{"formula": "SiMe3(NHSiMe3) adsorbed on α-cristobalite SiO2(101) with 4.9 single silanols per nm²", "case": "coverage 0.61 per nm², intact", "xc": "RPBE-D3//r2SCAN+rVV10", "remark": "the same calculation in r2SCAN+rVV10 missed its lab check", "E_slab+ads − E_slab − E_ads,free [eV]": -0.85}